DFT results

HSE06+D3 gives Zr2PdS6 (P-1) (keeping the Ti2PdS6 lattice) (remark: doubtful) a harmonic mean of the directional hole effective masses of 0.835 mₑ.
rev-vdW-DF2 gives ZrSn2PtSe8 (P2/m) (at p = 2 GPa) an atomic volume of 23.9 Å^3/atom.
HSE predicts that BaCdBiH (P4/nmm) (remark: doubtful: it includes the strain energy of another functional's geometry) has a formation enthalpy of -0.60 eV/atom.
r²SCAN gives Mn5Fe2Ni7 (P4/mmm) a net magnetic moment μ of 2.26 μB/atom.
GGA-PBEsol gives ZrWSn2S8 (C2/m) an atomic volume of 22.6 Å^3/atom.
HISS predicts that BaSrHf2O6 (R3m) (keeping the BaSrTi2O6 lattice) has a calculated band gap of 6.34 eV.
LDA predicts that AuAgSn4 (C2/m) (remark: doubtful) has a density of states within about 0.4 eV of the Fermi energy of 0.408 states/eV per atom.
GGA-PBEsol predicts that wolframite InTaO4 (P2/c) has an average electron effective mass of 1.02 mₑ.
HSE06+D3 predicts that Xe (Fm-3m) has a unit cell dimension a of 6.604 Å, a mass density of 3.028 g/cm^3 and an average nearest-neighbor distance ⟨dNN⟩ of 4.669 Å. When it is measured, a = 6.24 Å (fcc, 88 K). When Xe (fcc, Fm-3m) is measured, the density is 3.78 g/cm³ (4 K).
optB86b-vdW gives BaSrCo4P8 (P4/mmm) (biaxially strained by +3% in the (001) plane, cell otherwise fixed) a density of states within about 0.4 eV of the Fermi energy of 0.598 states/eV per atom and a mean in-plane normal stress in the tension-positive convention of 6.605 GPa.
HSEsol gives Ba2YAgO4 (P4/mmm) (at p = 20 GPa) a calculated minimum direct energy gap of 2.479 eV.
GGA-PBEsol predicts that Sn4Zn3PbSe2Te6 (Pm) has a mass density of 6.460 g/cm^3, an average nearest-neighbor distance ⟨dNN⟩ of 2.790 Å, a unit cell dimension a of 7.539 Å, a b of 4.214 Å, a lattice constant c of 14.68 Å and a conventional unit cell angle β of 96.86 degrees.
GGA-PBEsol gives IrGa (Pnma) a B0 of 190 GPa.
r²SCAN predicts that Nb2Cu3 (I4/mmm) has an atomic volume of 14.3 Å^3/atom.
rev-vdW-DF2 gives Bi2SbTe3 (P-3m1) (-1.5% uniaxial strain along [0001]) an atomic volume of 33.8 Å^3/atom.
GGA-PBEsol gives Sc6MnZnN2 (R32) a net magnetic moment μ of 0.36 μB/atom.